G0W0@ωB97X-D3(BJ)//ωB97X-D3(BJ) predicts that gaseous AlCl2(OCH2CF3) (name: dichloro(2,2,2-trifluoroethoxo)aluminium) has a vertical ionization energy from occupied level 1 (counted from the HOMO, degenerate levels as one) of 11.6 eV.